{"compound": "adsorbate-free (100) surface of Si0.5Ge0.5 with p(2×2)-ordered tilted dimers", "system": "surface Ge atom (bonded to 3 Si, and to C of the adsorbate; 0.6 Å below the adsorbate-free surface's top heavy atom) beside intact adsorbed CO2, at a coverage of 0.82/nm²", "method": "r²SCAN on r²SCAN+rVV10 geometries", "remark": "one random arrangement of the alloy", "net Bader charge of the germanium atom in the ground state [e]": -0.06, "q_Bader(Ge) with the core hole (hole charge included) [e]": -0.67}
{"compound": "diamond-cubic Ge", "space_group": "Fd-3m", "system": "substitutional Au, at the measured lattice, charge -1, atom: Ge with 3 Ge at 2.42 to 2.45 Å and 1 Au at 2.43 Å, 2.4 Å from the defect", "method": "r2SCAN", "remark": "the ground state's spin is unsure", "net Bader charge on Ge in the ground state [e]": 0.13, "change in Ge Bader charge relative to the perfect crystal [e]": 0.13}
{"compound": "bare cubic TaN(100), distorted", "system": "Ge atom (in Cl2Ge; bonded to 2 Cl, and to Ta of the surface) of reacted GeCl4 (split into Cl2Ge (on Ta) and 2 × Cl (on Ta)), coverage 0.65 per nm²", "method": "r²SCAN on r²SCAN+rVV10 geometries", "remark": "the thin slab distorts; the surface is metastable, as it has a lower form; other products may be lower", "net Bader charge of the germanium atom in the ground state [e]": 0.46, "q_Bader(Ge) with the core hole (hole charge included) [e]": 0.34, "gain in QTAIM electron population of the adsorbate due to the core hole (exaggerates the charge transfer)": 0.98}